[r²SCAN+rVV10] AlCrGeSe5 (No. 14): ρ_calc = 4.13 g/cc, decomposition energy (negative if stable) = 37 meV/atom, E_coh = 3.79 eV/atom
[r²SCAN+U] GaTiO3 (P21/c): ρ_calc = 4.47 g/cc, decomposition energy (negative if stable) = 22 meV/atom
[r²SCAN+rVV10] Sn2NbTe6 (No. 3): ρ_calc = 6.59 g/cc, decomposition energy (negative if stable) = 44 meV/atom, E_coh = 3.49 eV/atom, total DOS at the Fermi energy = 0.32 per eV per atom
[r²SCAN+rVV10] Ga2Se (No. 147): ρ_calc = 5.29 g/cc, decomposition energy (negative if stable) = 57 meV/atom, E_coh = 3.32 eV/atom, total DOS at the Fermi energy = 0.13 per eV per atom; vs measured: Ga2Se (phase not stated): density 5.024 g/cm³
[r²SCAN+rVV10] zincblende GeSi: ρ_calc = 3.95 g/cc, decomposition energy (negative if stable) = 13 meV/atom, E_coh = 4.43 eV/atom
[r2SCAN] TlGaO3 (No. 148): ρ_calc = 9.02 g/cc, decomposition energy (negative if stable) = 51 meV/atom, E_coh = 4.07 eV/atom
[r²SCAN+rVV10] V2OS3 (No. 12): ρ_calc = 3.53 g/cc, decomposition energy (negative if stable) = 113 meV/atom, E_coh = 5.02 eV/atom, total DOS at the Fermi energy = 0.42 per eV per atom
[r²SCAN+rVV10] BiPtO4 (No. 148): ρ_calc = 10.85 g/cc, decomposition energy (negative if stable) = 151 meV/atom, E_coh = 4.20 eV/atom, total DOS at the Fermi energy = 0.24 per eV per atom
[r²SCAN+rVV10] ScGaHfO5 (P2/m): ρ_calc = 6.13 g/cc, decomposition energy (negative if stable) = 43 meV/atom, E_coh = 6.82 eV/atom
[r²SCAN+U] CdFe2HfO6 (No. 57): ρ_calc = 6.92 g/cc
[r2SCAN] YbFeSiO5 (No. 2): ρ_calc = 6.34 g/cc, E_coh = 5.95 eV/atom, total DOS at the Fermi energy = 0.535 per eV per atom
[r²SCAN+U] MnScO3 (Cc): ρ_calc = 4.48 g/cc; vs measured: MnScO3 (hexagonal, LuMnO3 type, P63cm): density 4.48 g/cm³ (X-ray)
[r²SCAN+rVV10] Mo2Te3 (No. 15): ρ_calc = 7.17 g/cc, decomposition energy (negative if stable) = 43 meV/atom, E_coh = 4.16 eV/atom, total DOS at the Fermi energy = 0.37 per eV per atom
[r²SCAN+U] Cu2ZnO4 (No. 88): ρ_calc = 6.30 g/cc, decomposition energy (negative if stable) = 115 meV/atom
[r²SCAN+U] Co2Mn2VO6(PO4) (No. 5): ρ_calc = 4.27 g/cc, decomposition energy (negative if stable) = 23 meV/atom
[r²SCAN+rVV10] Th2BTe (No. 166): ρ_calc = 9.40 g/cc, decomposition energy (negative if stable) = -5 meV/atom, E_coh = 6.23 eV/atom, total DOS at the Fermi energy = 0.54 per eV per atom